At the DD-PBE0 + transition-state theory with r²SCAN prefactors level, H_i in amorphous InGaZnO4 (simulation cell of 168 atoms, sample ID 6) (remark: a learned potential made the glass; the activation energy is too high, to judge by measurements) shows an activation energy of the defect diffusion coefficient, charge +1, 100–400 °C of 1.35 eV and an Arrhenius pre-exponential of the diffusivity as log10(D0 in cm²/s), q = +1, T = 100–400 °C of -1.7.